Within r2SCAN+rVV10, a P6_3/mmc WB2(10-12)/I4_1/amd ScVO4(110) stack (remark: this method failed a lab check: work of separation) is found to have a work of separation of 1.33 J/m². Within r2SCAN+rVV10, P-4m2 CdZnTe2(100) [zincblende (110)] on Cmcm SnSe(010) is found to have a work of separation of 0.32 J/m², a shortest distance across of 3.12 Å and an interface dipole of 0.40 eV.